r2SCAN meta-GGA predicts that neutral P on the Ni site in Cs2NiP2S6 (P2_1/c, #14) (supercell size: 44 atoms) has a calculated max. energy gap near EF of 0.535 eV and a calculated E_LUMO − E_HOMO of 0.535 eV.
GGA-PBEsol predicts that a Cd-for-Zn substitution (site 1 of 2) in Mg5Zn3O8 (R-3m, #166) (dopant: Cd, 11.1%) has a calculated max. energy gap near EF of 1.805 eV and a calculated E_LUMO − E_HOMO of 1.805 eV.
HSE06 hybrid DFT predicts that AuCoS2 (P2/c, #13) has a calculated max. energy gap near EF of 0.762 eV and a calculated E_LUMO − E_HOMO of 0.762 eV.
HSE06 hybrid DFT predicts that neutral As on the Al site (next to 4 As) in In3Al3P2As4 (C222, #21) (supercell size: 24 atoms) has a calculated max. energy gap near EF of 0.517 eV and a calculated E_LUMO − E_HOMO of 0.517 eV.